At the r2SCAN ΔSCF level, the Nb_Mo–Cl_S pair in 2H-moly disulfide (P63/mmc) (2H polytype, at the measured lattice, charge 0, atom: Nb with 5 S at 2.43 to 2.44 Å and 1 Cl at 2.50 Å, part of the defect) (remark: such values missed their lab check, which had only other elements) shows a core-level Nb 3d binding-energy shift (relative to Nb on Mo's site at charge -1) of 0.65 eV, an initial-state part of the Nb 3d shift (relative to Nb on Mo's site at charge -1) of 0.68 eV and a final-state (screening) part of the Nb 3d shift (relative to Nb on Mo's site at charge -1) of -0.03 eV.
At the r2SCAN ΔSCF level, the Nb_Hf–C_O pair in monoclinic hafnium(IV) oxide (charge +3, on the O site with 3 Hf at 2.04 to 2.14 Å, atom: Nb with 6 O at 1.96 to 2.29 Å and 1 C at 2.02 Å, part of the defect) (remark: such values missed their lab check, which had only other elements) shows a core-level Nb 3d binding-energy shift (relative to Nb on Hf's site at charge +1) of -0.47 eV, an initial-state part of the Nb 3d shift (relative to Nb on Hf's site at charge +1) of -0.46 eV and a final-state (screening) part of the Nb 3d shift (relative to Nb on Hf's site at charge +1) of -0.01 eV.
At the PBEsol ΔSCF on r2SCAN geometries level, the Y_Zr–Nb_Zr pair in m-zirconium(IV) oxide (charge 0, atom: Nb with 7 O at 1.89 to 2.27 Å, part of the defect) (remark: such values missed their lab check, which had only other elements) shows a core-level Nb 3d binding-energy shift (relative to Nb on Zr's site at charge +1) of -0.25 eV.